Simulation summary

Task: estimate the HSE06 result for Mg4ZnHgAs4 (space group P3m1) (uniaxial strain ∥ [0001]: -1.5%).
Answer: lattice constant a 4.227 Å, unit-cell edge length c 13.37 Å, density 5.320 g/cm3, average nearest-neighbor distance 2.669 Å, minimum first-shell distance around Mg 2.585 Å and maximum first-shell bond length around magnesium 3.000 Å